First-principles data

DFT-PBEsol predicts that Ag2 Hg1 S1 Si1 Te3 (space group #8) has an average volume per atom of 28 Å³ per atom.
SG4 predicts that the Pb_Al defect in beta1-Cu3Al (space group #225) (1 in 8) has an electronic density of states near the Fermi level (within about 0.4 eV) of 0.278 states/eV per atom.
DFT-r2SCAN gives the W_Mo^0 defect (site 1 of 2) in Mo2 N4 Ta1 W1 (space group #5) (24-atom cell, from the pure elements) an E_f of 0.5 eV.
PET-MAD-S 1.6 (machine-learned potential) gives MgCd4SeTe4 (space group Cm) a Voigt–Reuss–Hill shear modulus of 12.36 GPa, a modulus of elasticity (Hill average) of 33.52 GPa, a Poisson's ratio νH in the Hill approximation of 0.356, a polycrystalline P-wave velocity of 3.243 km s⁻¹, a S-wave velocity of the polycrystalline material of 1.532 km s⁻¹ and a Debye temperature (elastic) of 159.2 K.
optB88-vdW predicts that Hf1 Mg3 N6 Ti2 (space group #12) has a hole effective mass (harmonic mean over directions) of 0.428 mₑ.
DFT-r2SCAN predicts that the (10-10) surface of NiWP2 (space group P63/mmc) (14.4 Å film) has a surface energy per unit area of 1.9 J m-2.
DFT-r2SCAN gives the Pd_Au^0 defect in Au1 In4 Pd1 (space group #123) (24-atom cell) a mean outward relaxation of the nearest neighbours around the defect of -0.060 Å and a largest displacement magnitude among host-lattice atoms of 0.060 Å.
r2SCAN+rVV10 predicts that Co3 Mo1 Ti4 (space group #123) has an electronic density of states near the Fermi level (within about 0.4 eV) of 0.945 states/eV per atom.
HISS predicts that Ca2Ir2GaSi (space group P4mm) has an electronic density of states near the Fermi level (within about 0.4 eV) of 0.313 states/eV per atom.
HSEsol predicts that O substituting for S (site 1 of 2) in MgCu2SiS3Se (space group Cm) (1 in 15) has a calculated largest energy gap near the Fermi level of 2.711 eV and a calculated gap between the highest occupied and lowest unoccupied levels of 2.711 eV.
DFT-r2SCAN gives a (10-11)-oriented surface of Co2 Pd3 (space group #166) (9.2 Å film) an average distance from each atom to its closest neighbor of 2.489 Å, a vertical distance between the film's topmost and bottommost nuclei of 8.728 Å and a minimum distance between any two atoms of 2.324 Å.
DFT (LDA) gives a (110)-oriented surface of Cu1 La3 (space group #123) (7.7 Å film) (remark: doubtful: it includes the strain energy of another functional's geometry) a surface energy per unit area of 0.9 J m-2.
DFT-HSE06 gives a neutral Al vacancy in TiVAl2 (space group I4/mmm) (36-atom cell) an electronic density of states near the Fermi level (within about 0.4 eV) of 0.498 states/eV per atom.
DFT-HSE06 predicts that Ba substituting for Ca in SrCaN4 (space group C2) (25% Ba) has an electronic density of states near the Fermi level (within about 0.4 eV) of 0.355 states/eV per atom.
r2SCAN+D3(BJ)-ATM predicts that the I_S defect (site 2 of 2) in 3R-molybdenum disulfide (1 in 32) has a net μ_spin per cell of 1 Bohr magnetons and a maximum spin magnetic moment on a single atom of 0.225 Bohr magnetons.
HSE12s gives the (10-10) surface of TiNbMo4Ru2 (space group R-3m) (5.1 Å film) an electronic density of states near the Fermi level (within about 0.2 eV) of 0.940 states/eV per atom.
AM05 predicts that the V_Ni^0 defect in Au1 In1 Ni4 (space group #216) (24-atom cell) has an electronic density of states near the Fermi level (within about 0.4 eV) of 1.089 states/eV per atom and a maximum spin magnetic moment on a single atom of 0.211 Bohr magnetons.
PET-OMAD-S (machine-learned potential) gives the V_Ge^0 defect (site 1 of 5) in C2 Ge5 Si5 (space group #1) (48-atom cell, from the pure elements) an E_f of -0.1 eV.
DFT-PBEsol predicts that Sc6CuTeSe (space group P-6) has a bulk modulus K of 81 GPa.
DFT-PBEsol gives Ba1 Ga1 (space group #194) a calculated band-gap energy of 0.0 eV.
SevenNet-l3i5 (machine-learned potential) predicts that BaNi3 (space group R-3m) has a minimum optical phonon frequency ω_min at the Γ point (imaginary modes negative) of 57.58 cm⁻¹.
r2SCAN+SOC gives Al2 As3 Ga1 (space group #31) (remark: doubtful) an effective mass of electrons of 0.33 mₑ.
DFT-r2SCAN gives Hf1 N2 Ti1 Zr4 (space group #12) an electronic density of states near the Fermi level (within about 0.4 eV) of 0.592 states/eV per atom and a ΔH_mix relative to HfZr2N (Immm) and TiZr2N (Immm) of 9.204 meV atom⁻¹.
DFT-HSE06 gives a (001)-oriented surface of Br3 K2 Tl1 (space group #71) (13.9 Å film) an average distance from each atom to its closest neighbor of 3.258 Å, a vertical distance between the film's topmost and bottommost nuclei of 11.88 Å and a minimum distance between any two atoms of 3.199 Å.
DFT-r2SCAN gives O substituting for N in Co8N (space group Fm-3m) (1 in 4) an energy of substitution of -1.2 eV.
HSE03 gives Mo4 Re1 S8 Se2 (space group #8) a calculated band-gap energy of 0.0 eV.
DFT-r2SCAN gives Cd1 Mg2 Se5 Zn2 (space group #119) an E_f of -1.1 eV atom⁻¹.
DFT-PBEsol predicts that the (100) surface of YScGa (space group P4/nmm) (10.6 Å film) has a work function φ of 3.1 eV.
DFT-r2SCAN predicts that the Se_I defect in zinc blende copper(I) iodide (1 in 16) has a unit-cell edge length a of 5.985 Å, a mean dopant-site bond length (CN = 4) of 2.324 Å and a ΔV/V (per-atom volumes) of -1.731 %.
DFT-HSE06 predicts that Ba1 Eu3 O10 Ti4 (space group #139) has an electronic density of states near the Fermi level (within about 0.4 eV) of 0.195 states/eV per atom, a spin polarisation in the vicinity of the Fermi level of 36.47 % and a maximum spin magnetic moment on a single atom of 6.885 Bohr magnetons.
mBEEF predicts that I substituting for S (site 4 of 4) in 8H-ZnS (space group P63mc) (12.5% I) has a net μ_spin per cell of 0.969 Bohr magnetons and a maximum spin magnetic moment on a single atom of 0.273 Bohr magnetons.
DFT-HSE06 predicts that a (100)-oriented surface of B2 La1 N1 Rh2 (space group #139) (3.9 Å film) (remark: doubtful: this k-mesh is coarse for a metal) has an ionization potential (IP) of 4.2 eV.